Computed values

At the r2SCAN ΔSCF on r2SCAN+rVV10 geometries level, a surface O atom (bonded to 3 Cu, and to Si of the adsorbate; 0.2 Å above the adsorbate-free surface's top heavy atom) beside reacted Si2Cl6 (split into Cl4Si2 (on Cu and O) and 2 × Cl (on Cu)) on bare Cu2O(111) (coverage 0.81 per nm²) (remark: its lab check passed, but had no case like this; another termination may be more stable; the surface is metastable, as it has a lower form; other products may be lower) shows an O 1s core-level binding energy (CLBE, from the surface's pre-adsorption vacuum level, aligned to one measured peak) of 536.63 eV, a binding energy offset of the oxygen 1s photoemission peak from the substrate's own peak of 0.89 eV, an initial-state contribution to the substrate-referenced oxygen 1s binding-energy shift of 0.15 eV and an O 1s final-state shift vs. the substrate line of 0.74 eV.
At the PBEsol ΔSCF on r2SCAN+rVV10 geometries level, a surface O atom (bonded to Si, and to Hf of the adsorbate; accepting an H bond from N; 0.1 Å above the adsorbate-free surface's top heavy atom) beside reacted Hf(NEtMe)4 (turned into C12H33HfN4 (with H from the slab, on O)) on (0001) surface of β-Si<sub>3</sub>N<sub>4</sub> with OH and NH coverages of 6.0 and 6.0 nm⁻² (θ = 0.67 nm⁻²) (remark: its lab check passed, but had no case like this; the surface is metastable, as it has a lower form; other products may be lower) shows an O 1s core-level binding energy (CLBE, from the surface's pre-adsorption vacuum level, aligned to one measured peak) of 536.14 eV.
According to RPBE ΔSCF on r2SCAN+rVV10 geometries, a surface O atom (bonded to 3 Mo, and to Mo of the adsorbate; 0.1 Å above the adsorbate-free surface's top heavy atom) beside the adsorbed product of the step MoO2Cl2 → MoO2Cl* + Cl* on Mo(110)-(2×1) with 0.5 ML of O in threefold hollow sites (θ = 0.89 nm⁻²) (remark: its lab check passed, but had no case like this; the product may have lower forms) has an O 1s core-level binding energy relative to E<sub>F</sub> (calibrated against one experimental peak) of 530.93 eV.
At the PBEsol ΔSCF on r2SCAN geometries level, an O atom (bonded to 3 Hf at 2.07 to 2.16 Å; 4.0 Å from the defect's centre; 4.4 Å into the monoclinic HfO2(010) from the electrode's outer plane) at C on O's site (1.4 Å outside the electrode's outer plane) in a stack of monoclinic-phase HfO<sub>2</sub>(010) between two W(110) electrodes (remark: atoms' shifts narrowly missed their lab check; one small model of the interface; atoms move off their sites; the oxide's binding energies are probably too high) shows a Fermi-level-referenced O 1s binding energy (calibrated with one measured line) of 530.95 eV.
At the PBEsol ΔSCF on r2SCAN+rVV10 geometries level, an O atom (in C3H11AlNO3; bonded to H and O; accepting an H bond from O) of the adsorbed product of the step O-AlH2(NMe3)* + O3 → O-AlH(NMe3)(OOOH)* (earlier: AlH3(NMe3) binds at O-H and loses H as H2) on α-cristobalite SiO<sub>2</sub>(101) with 4.9 Q³ silanols/nm² (θ = 0.61 nm⁻²) (remark: its lab check passed, but had no case like this; the product may have lower forms; less sure, as electrons probably drifted into a level that the hole pulls down) shows an O 1s core-level binding energy (CLBE, from the surface's pre-adsorption vacuum level, aligned to one measured peak) of 540.43 eV and a binding energy offset of the oxygen 1s photoemission peak from the substrate's own peak of 2.49 eV.
According to PBEsol ΔSCF on r2SCAN+rVV10 geometries, an O atom (in CO; bonded to C) of the adsorbed product of the step W(CO)6 → W(CO)5* + CO* on pristine platinum (111) substrate (θ = 0.94 nm⁻²) (remark: its lab check passed, but had no case like this; the program warned about the relaxation's electronic state; the product may have lower forms) has an O 1s core-level binding energy relative to E<sub>F</sub> (calibrated against one experimental peak) of 530.43 eV.
According to HSE06 ΔSCF on r2SCAN+rVV10 geometries, a surface O atom (bonded to 3 Al, and to Si of the adsorbate; 0.1 Å above the adsorbate-free surface's top heavy atom) beside intact adsorbed SiF2 on clean α-Al<sub>2</sub>O<sub>3</sub>(0001) slab (θ = 0.73 nm⁻²) (remark: its lab check passed, but had no case like this; partly dissociated, with a bond stretched by over 18%; at best metastable, as a reacted form is lower) has an O 1s core-level binding energy (CLBE, from the surface's pre-adsorption vacuum level, aligned to one measured peak) of 536.83 eV and a binding energy offset of the oxygen 1s photoemission peak from the substrate's own peak of 1.59 eV.
According to PBEsol ΔSCF on r2SCAN+rVV10 geometries, an O atom (in CH2O; bonded to C, and to Si of the surface) of reacted HCHO (inserted into a surface Si-Si bond) on dimerized Si(100) (2×1) with a monolayer of Cl, one on each dimer atom (θ = 0.85 nm⁻²) (remark: other products may be lower) has an O 1s core-level binding energy (CLBE, from the surface's pre-adsorption vacuum level, aligned to one measured peak) of 537.39 eV.
At the PBEsol ΔSCF on r2SCAN geometries level, an O atom (bonded to 3 Al at 1.75 to 1.94 Å; 2.4 Å from the defect's centre; 3.0 Å into the amorphous Al2O3 from the electrode's outer plane) at an O vacancy (1.2 Å outside the electrode's outer plane) in a stack of amorphous Al<sub>2</sub>O<sub>3</sub> sandwiched between Mo(110) electrodes with 6.2 additional O atoms/nm² (remark: atoms' shifts narrowly missed their lab check; one small model of the interface; the stack has a lower, rebuilt form; the oxide's binding energies are probably too high) shows a Fermi-level-referenced O 1s binding energy (calibrated with one measured line) of 531.34 eV.
At the r2SCAN ΔSCF on r2SCAN+rVV10 geometries level, an O atom (bonded to Mo; accepting an H bond from O) of intact adsorbed MoOCl4 on hydroxylated monoclinic ZrO2(-111), with 4.5 bridging OH per nm² (coverage 0.75 per nm²) (remark: its lab check passed, but had no case like this; a bond of the surface opens) shows an O 1s core-level binding energy (CLBE, from the surface's pre-adsorption vacuum level, aligned to one measured peak) of 536.24 eV, a binding energy offset of the oxygen 1s photoemission peak from the substrate's own peak of 1.58 eV, an initial-state contribution to the substrate-referenced oxygen 1s binding-energy shift of 2.16 eV and an O 1s final-state shift vs. the substrate line of -0.58 eV.
At the PBEsol ΔSCF on r2SCAN+rVV10 geometries level, an O atom (bonded to 2 O) of intact adsorbed O3 on pristine monoclinic HfO<sub>2</sub>(001) (θ = 0.95 nm⁻²) (remark: its lab check passed, but had no case like this; the surface is metastable, as it has a lower form; at best metastable, as a reacted form is lower; a bond of the surface opens; less sure, as electrons probably drifted into a level that the hole pulls down) shows an O 1s core-level binding energy (CLBE, from the surface's pre-adsorption vacuum level, aligned to one measured peak) of 540.54 eV and a binding energy offset of the oxygen 1s photoemission peak from the substrate's own peak of 4.36 eV.
According to HSE06 ΔSCF on r2SCAN+rVV10 geometries, a surface O atom (bonded to W of the adsorbate; accepting an H bond from O; 1.6 Å above the adsorbate-free surface's top heavy atom) beside reacted WF6 (turned into F6OW (with O from the slab, on Al)) on AlN(10-10), with one OH on each top Al and one H on each top N (coverage 1.08 per nm²) (remark: its lab check passed, but had no case like this; the surface is metastable, as it has a lower form; other products may be lower) has an O 1s core-level binding energy (CLBE, from the surface's pre-adsorption vacuum level, aligned to one measured peak) of 536.80 eV.
At the PBEsol ΔSCF on r2SCAN+rVV10 geometries level, a surface O atom (bonded to 2 Ti, and to Si of the adsorbate; 0.7 Å below the adsorbate-free surface's top heavy atom) beside intact adsorbed SiHCl3 on surface-hydroxylated anatase TiO<sub>2</sub>(001) (4.7 OH_t/nm²) (θ = 0.78 nm⁻²) (remark: its lab check passed, but had no case like this; the real surface's full reconstruction is left out) shows an O 1s core-level binding energy (CLBE, from the surface's pre-adsorption vacuum level, aligned to one measured peak) of 536.82 eV and a binding energy offset of the oxygen 1s photoemission peak from the substrate's own peak of 1.14 eV.
At the r2SCAN ΔSCF on r2SCAN+rVV10 geometries level, a surface O atom (bonded to 3 Ti; accepting an H bond from N; 0.1 Å below the adsorbate-free surface's top heavy atom; one of 3 alike) beside reacted Hf(NEtMe)4 (turned into C12H35HfN4 (with H3 from the slab, on O)) on TiN(111), with a full layer of O in the places of the next N, and H on one O in three (coverage 0.62 per nm²) (remark: its lab check passed, but had no case like this; an idealized termination; other products may be lower; the hole is probably overscreened in this small cell) shows an O 1s core-level binding energy relative to E<sub>F</sub> (calibrated against one experimental peak) of 530.45 eV.
According to RPBE ΔSCF on r2SCAN+rVV10 geometries, an O atom (in C6MoO6; bonded to C, and to 2 Ta of the surface; one of 2 alike) of reacted Mo(CO)6 (split into C5MoO5 (on Ta) and CO (on Ta)) on bare θ-TaN(0001), ending in Ta (θ = 1.12 nm⁻²) (remark: its lab check passed, but had no case like this; the surface is metastable, as it has a lower form; other products may be lower) has an O 1s core-level binding energy relative to E<sub>F</sub> (calibrated against one experimental peak) of 531.76 eV.
According to PBEsol ΔSCF on r2SCAN+rVV10 geometries, a surface O atom (bonded to 3 Zn, and to Mg of the adsorbate; 1.4 Å below the adsorbate-free surface's top heavy atom) beside the adsorbed product of the step O-H* + MgCp2 → O-Mg(C5H5)* + CpH on hydroxylated wurtzite ZnO(10-10) with 3.0 terminal OH, 3.0 bridging OH and 3.0 H<sub>2</sub>O per nm² (θ = 0.75 nm⁻²) (remark: its lab check passed, but had no case like this; the product may have lower forms) has an O 1s core-level binding energy (CLBE, from the surface's pre-adsorption vacuum level, aligned to one measured peak) of 535.13 eV and a binding energy offset of the oxygen 1s photoemission peak from the substrate's own peak of 0.09 eV.